Q: What does r2SCAN give for Cd4BeTe5 in I-4?
A: The calculated Kane parameter E_p for the transition across the lowest direct bandgap is 12.49 eV.

Q: What does r2SCAN give for Cu3Ga3SiSe8 in P-4?
A: The calculated Kane parameter E_p for the transition across the lowest direct bandgap is 6.33 eV.

Task: estimate the r2SCAN+D4 result for β′-As2Te3 in P21/m.
Answer: calculated Kane parameter E_p for the transition across the lowest direct bandgap 0.36 eV

Q: What does r2SCAN+rVV10 give for Tl2SnTeSe4 in I4/mcm?
A: The calculated Kane parameter E_p for the transition across the lowest direct bandgap is 0.37 eV.

Q: What does r2SCAN give for La4Ti3O12 in R-3?
A: The calculated Kane parameter E_p for the transition across the lowest direct bandgap is 0.23 eV.

Q: What does r2SCAN give for La2Zr2O5S2 in I4/mmm?
A: The calculated Kane parameter E_p for the transition across the lowest direct bandgap is 0.00 eV.

Q: What does r2SCAN give for hafnium zirconium nitride (Hf2ZrN4) in Cmcm?
A: The calculated Kane parameter E_p for the transition across the lowest direct bandgap is 0.01 eV.

Q: What does r2SCAN+U give for gadolinium copper oxide (Gd3CuO6) in P-1?
A: The calculated Kane parameter E_p for the transition across the lowest direct bandgap is 0.01 eV, the calculated blueshift of the optical absorption onset from the electronic band gap is 0.41 eV, the refractive-index anisotropy at 589 nm is 0.688 and the index of refraction n for 589 nm light is 2.46.

Q: What does r2SCAN give for fergusonite GdNbO4?
A: The calculated Kane parameter E_p for the transition across the lowest direct bandgap is 1.13 eV.

Task: estimate the r2SCAN result for orthorhombic La2Ti2O7 in Cmc21.
Answer: calculated Kane parameter E_p for the transition across the lowest direct bandgap 0.18 eV

Task: estimate the r2SCAN result for barium yttrium copper sulfide (BaYCuS3) in Cmcm (gap: HSE06, wavelength: 589, thickness: 500).
Answer: calculated Kane parameter E_p for the transition across the lowest direct bandgap 0.01 eV

Task: estimate the r2SCAN result for ScO2 in C2/m.
Answer: calculated Kane parameter E_p for the transition across the lowest direct bandgap 0.05 eV

Q: What does r2SCAN give for potassium strontium tantalum oxide (KSr2TaO5) in Immm?
A: The calculated Kane parameter E_p for the transition across the lowest direct bandgap is 0.00 eV.

Task: estimate the r2SCAN+U result for zinc manganese iron oxide (ZnMnFe4O8) in F-43m.
Answer: calculated Kane parameter E_p for the transition across the lowest direct bandgap 0.04 eV, calculated blueshift of the optical absorption onset from the electronic band gap 0.47 eV, refractive-index anisotropy at 589 nm 0.000 and index of refraction n for 589 nm light 2.79

Q: What does r2SCAN+rVV10 give for calcium tin telluride (CaSn4Te5) in I4/mmm?
A: The calculated Kane parameter E_p for the transition across the lowest direct bandgap is 1.93 eV.

Task: estimate the r2SCAN+U result for CrVO4-type TiPO4 in Cmcm (gap: HSE06, wavelength: 193, thickness: 500).
Answer: calculated Kane parameter E_p for the transition across the lowest direct bandgap 0.00 eV